- Ag2CdSnBr6 (R3): DFT (PBEsol) bulk elastic modulus 39 GPa
- HgSbO2I (P2_1/m): HSE06 hybrid DFT (remark: doubtful: it relaxed to a cell whose proportions differ from the given one's by over 8%) bulk elastic modulus 11 GPa
- Mg3Cu4Al (P4/mmm): DFT (PBEsol) bulk elastic modulus 87 GPa
- CaPtGeSi2 (I4mm): PET-OMat-S (machine-learned potential) bulk elastic modulus 92 GPa